## MgAu5Zn (P4/mmm)
DFT-r2SCAN results
plasma frequency ω_p: 7.66 eV
root mean square (RMS) electron velocity on the Fermi surface: 11.4 ×10⁵ m/s
ρ_0λ product: 9.98 ×10⁻¹⁶ Ω m²
ħω_p,min: 7.14 eV
highest plasma frequency ω_p in any direction: 7.90 eV
resistivity–mean free path product along the best axis: 9.26 ×10⁻¹⁶ Ω m²

## Ta2Nb4Ga3C3 (C2/c)
DFT-r2SCAN results
plasma frequency ω_p: 4.32 eV
root mean square (RMS) electron velocity on the Fermi surface: 5.00 ×10⁵ m/s
ρ_0λ product: 14.4 ×10⁻¹⁶ Ω m²
ħω_p,min: 2.52 eV
highest plasma frequency ω_p in any direction: 4.99 eV
resistivity–mean free path product along the best axis: 11.2 ×10⁻¹⁶ Ω m²

## intermetallic LaCuZn4 (P-6m2)
DFT-r2SCAN results
plasma frequency ω_p: 4.64 eV
root mean square (RMS) electron velocity on the Fermi surface: 5.93 ×10⁵ m/s
ρ_0λ product: 14.5 ×10⁻¹⁶ Ω m²
ħω_p,min: 4.34 eV
highest plasma frequency ω_p in any direction: 5.20 eV
resistivity–mean free path product along the best axis: 12.7 ×10⁻¹⁶ Ω m²

## Pd4InGe (Pnma)
DFT-r2SCAN results
plasma frequency ω_p: 4.95 eV
root mean square (RMS) electron velocity on the Fermi surface: 6.57 ×10⁵ m/s
ρ_0λ product: 14.0 ×10⁻¹⁶ Ω m²
ħω_p,min: 4.49 eV
highest plasma frequency ω_p in any direction: 5.49 eV
resistivity–mean free path product along the best axis: 10.9 ×10⁻¹⁶ Ω m²

## intermetallic SrGaSn (P3m1)
DFT-r2SCAN results
plasma frequency ω_p: 3.63 eV
root mean square (RMS) electron velocity on the Fermi surface: 6.29 ×10⁵ m/s
ρ_0λ product: 24.2 ×10⁻¹⁶ Ω m²
ħω_p,min: 3.55 eV
highest plasma frequency ω_p in any direction: 3.78 eV
resistivity–mean free path product along the best axis: 21.7 ×10⁻¹⁶ Ω m²

## Rb2UPuSe4 (P2/m)
r2SCAN+rVV10 results
plasma frequency ω_p: 0.76 eV
root mean square (RMS) electron velocity on the Fermi surface: 1.48 ×10⁵ m/s
ρ_0λ product: 159 ×10⁻¹⁶ Ω m²
ħω_p,min: 0.07 eV
highest plasma frequency ω_p in any direction: 1.28 eV
resistivity–mean free path product along the best axis: 64.4 ×10⁻¹⁶ Ω m²

## Hf3Pd2PtGa3 (P-6)
DFT-r2SCAN results
plasma frequency ω_p: 1.69 eV
root mean square (RMS) electron velocity on the Fermi surface: 2.18 ×10⁵ m/s
ρ_0λ product: 42.7 ×10⁻¹⁶ Ω m²
ħω_p,min: 1.13 eV
highest plasma frequency ω_p in any direction: 2.46 eV
resistivity–mean free path product along the best axis: 23.6 ×10⁻¹⁶ Ω m²

## potassium cobalt technetium oxide (KCoTc2O8) (P-3)
r2SCAN+U results
plasma frequency ω_p: 0.83 eV
root mean square (RMS) electron velocity on the Fermi surface: 0.99 ×10⁵ m/s
ρ_0λ product: 75.6 ×10⁻¹⁶ Ω m²
ħω_p,min: 0.67 eV
highest plasma frequency ω_p in any direction: 0.90 eV
resistivity–mean free path product along the best axis: 67.3 ×10⁻¹⁶ Ω m²

## Fe5NiRh2 (I4/mmm)
DFT-r2SCAN results
plasma frequency ω_p: 4.79 eV
root mean square (RMS) electron velocity on the Fermi surface: 4.02 ×10⁵ m/s
ρ_0λ product: 13.2 ×10⁻¹⁶ Ω m²
ħω_p,min: 4.73 eV
highest plasma frequency ω_p in any direction: 4.90 eV
resistivity–mean free path product along the best axis: 12.6 ×10⁻¹⁶ Ω m²

## V4Al41 (F-43m)
DFT-r2SCAN results
plasma frequency ω_p: 2.21 eV
root mean square (RMS) electron velocity on the Fermi surface: 2.73 ×10⁵ m/s
ρ_0λ product: 32.1 ×10⁻¹⁶ Ω m²

## Ni3Fe2Sb(PO4)6 (R3)
r2SCAN+U results
plasma frequency ω_p: 0.47 eV
root mean square (RMS) electron velocity on the Fermi surface: 0.73 ×10⁵ m/s
ρ_0λ product: 174 ×10⁻¹⁶ Ω m²
ħω_p,min: 0.32 eV
highest plasma frequency ω_p in any direction: 0.53 eV
resistivity–mean free path product along the best axis: 143 ×10⁻¹⁶ Ω m²

## magnesium manganese sulfide (MgMn4S6) (P-1)
DFT-r2SCAN results
plasma frequency ω_p: 0.47 eV
root mean square (RMS) electron velocity on the Fermi surface: 1.31 ×10⁵ m/s
ρ_0λ product: 316 ×10⁻¹⁶ Ω m²
ħω_p,min: 0.38 eV
highest plasma frequency ω_p in any direction: 0.60 eV
resistivity–mean free path product along the best axis: 216 ×10⁻¹⁶ Ω m²

## intermetallic Y8FeGa2 (C2/m)
DFT-r2SCAN results
plasma frequency ω_p: 1.92 eV
root mean square (RMS) electron velocity on the Fermi surface: 2.16 ×10⁵ m/s
ρ_0λ product: 30.9 ×10⁻¹⁶ Ω m²
ħω_p,min: 1.67 eV
highest plasma frequency ω_p in any direction: 2.12 eV
resistivity–mean free path product along the best axis: 25.7 ×10⁻¹⁶ Ω m²

## BaRh2In9 (P6/mmm)
DFT-r2SCAN results
plasma frequency ω_p: 2.98 eV
root mean square (RMS) electron velocity on the Fermi surface: 6.85 ×10⁵ m/s
ρ_0λ product: 40.8 ×10⁻¹⁶ Ω m²
ħω_p,min: 2.70 eV
highest plasma frequency ω_p in any direction: 3.47 eV
resistivity–mean free path product along the best axis: 31.8 ×10⁻¹⁶ Ω m²

## magnesium rhodium boride (Mg3Rh5B2) (P4/mbm)
DFT-r2SCAN results
plasma frequency ω_p: 4.86 eV
root mean square (RMS) electron velocity on the Fermi surface: 6.31 ×10⁵ m/s
ρ_0λ product: 13.5 ×10⁻¹⁶ Ω m²
ħω_p,min: 3.50 eV
highest plasma frequency ω_p in any direction: 6.81 eV
resistivity–mean free path product along the best axis: 7.12 ×10⁻¹⁶ Ω m²

## AlCu2GaNi2Ti2 (P-4m2)
DFT-r2SCAN results
plasma frequency ω_p: 3.19 eV
root mean square (RMS) electron velocity on the Fermi surface: 3.43 ×10⁵ m/s
ρ_0λ product: 17.0 ×10⁻¹⁶ Ω m²
ħω_p,min: 3.19 eV
highest plasma frequency ω_p in any direction: 3.20 eV
resistivity–mean free path product along the best axis: 16.9 ×10⁻¹⁶ Ω m²

## La6Ga2ON (Fm-3m)
r2SCAN+rVV10 results
plasma frequency ω_p: 3.31 eV
root mean square (RMS) electron velocity on the Fermi surface: 4.98 ×10⁵ m/s
ρ_0λ product: 23.3 ×10⁻¹⁶ Ω m²

## In6Al7 (R-3m)
DFT-r2SCAN results
plasma frequency ω_p: 8.78 eV
root mean square (RMS) electron velocity on the Fermi surface: 12.1 ×10⁵ m/s
ρ_0λ product: 8.04 ×10⁻¹⁶ Ω m²
ħω_p,min: 8.55 eV
highest plasma frequency ω_p in any direction: 8.90 eV
resistivity–mean free path product along the best axis: 7.92 ×10⁻¹⁶ Ω m²

## ordered ScGa1.5Al0.5 (P63/mmc)
DFT-r2SCAN results
plasma frequency ω_p: 4.11 eV
root mean square (RMS) electron velocity on the Fermi surface: 4.91 ×10⁵ m/s
ρ_0λ product: 15.1 ×10⁻¹⁶ Ω m²
ħω_p,min: 4.05 eV
highest plasma frequency ω_p in any direction: 4.25 eV
resistivity–mean free path product along the best axis: 14.1 ×10⁻¹⁶ Ω m²

## Sr2Ir2Ge2B (C2/m)
DFT-r2SCAN results
plasma frequency ω_p: 3.29 eV
root mean square (RMS) electron velocity on the Fermi surface: 5.51 ×10⁵ m/s
ρ_0λ product: 26.2 ×10⁻¹⁶ Ω m²
ħω_p,min: 1.77 eV
highest plasma frequency ω_p in any direction: 4.79 eV
resistivity–mean free path product along the best axis: 12.9 ×10⁻¹⁶ Ω m²

## intermetallic LaCu2In5 (Immm)
DFT-r2SCAN results
plasma frequency ω_p: 4.43 eV
root mean square (RMS) electron velocity on the Fermi surface: 7.61 ×10⁵ m/s
ρ_0λ product: 20.0 ×10⁻¹⁶ Ω m²
ħω_p,min: 3.73 eV
highest plasma frequency ω_p in any direction: 5.01 eV
resistivity–mean free path product along the best axis: 16.3 ×10⁻¹⁶ Ω m²

## yttrium palladium copper silicide (Y2Pd3CuSi4) (P-4m2)
DFT-r2SCAN results
plasma frequency ω_p: 5.35 eV
root mean square (RMS) electron velocity on the Fermi surface: 7.65 ×10⁵ m/s
ρ_0λ product: 13.3 ×10⁻¹⁶ Ω m²
ħω_p,min: 4.46 eV
highest plasma frequency ω_p in any direction: 5.75 eV
resistivity–mean free path product along the best axis: 11.4 ×10⁻¹⁶ Ω m²

## Mo3S4Te2 (P3m1)
r2SCAN+rVV10 results
plasma frequency ω_p: 0.58 eV
root mean square (RMS) electron velocity on the Fermi surface: 1.75 ×10⁵ m/s
ρ_0λ product: 281 ×10⁻¹⁶ Ω m²
ħω_p,min: 0.00 eV
highest plasma frequency ω_p in any direction: 0.71 eV
resistivity–mean free path product along the best axis: 187 ×10⁻¹⁶ Ω m²

## intermetallic Zr2Ag (Cmcm)
DFT-r2SCAN results
plasma frequency ω_p: 3.48 eV
root mean square (RMS) electron velocity on the Fermi surface: 3.03 ×10⁵ m/s
ρ_0λ product: 13.9 ×10⁻¹⁶ Ω m²
ħω_p,min: 3.25 eV
highest plasma frequency ω_p in any direction: 3.70 eV
resistivity–mean free path product along the best axis: 12.3 ×10⁻¹⁶ Ω m²